(0001)-oriented wurtzite AlN between short-circuited (110)-oriented IrAl electrodes (8 cation planes thick, CsCl-type IrAl strained to fit the film, abrupt single-domain model, polarized from bottom to top, with one N moved from the film's outermost layer into the electrode at the bottom interface, one per 83 Å², neutral cell, planes counted from the interface that the polarization points away from) was studied in r²SCAN+rVV10 (remark: not checked against measurements; the electrode is strained by up to 5.8%; an electrode reconstructed; the defect may be spread over several sites), where its layer-projected DOS at the Fermi energy, cation layer 8 equals 0.015 per eV per cation.